Simulation summary

| crystal | space group | system | method | E(ε) − E(0) [meV atom⁻¹] | shear stress τ [GPa] |
|---|---|---|---|---|---|
| FeBaO₃ | Pm3̄m | strained +0.75% in shear between [001] and [110] | MACE-MPA-0 (machine-learned potential) | 0.186 | 0.608 |